Computed values

crystal & case & method & remark & binding energy (positive if bound) relative to a free Se atom (charge 0 before and after) [eV] \\
\hline
defect complex of an oxygen vacancy and an added selenium atom near the a-SiO2/a-InGaZnO4 heterointerface (model 2) & 1.2 Å into the amorphous InGaZnO4 from interface 1 & r2SCAN & one site in one model; not checked against measurements & 3.93 \\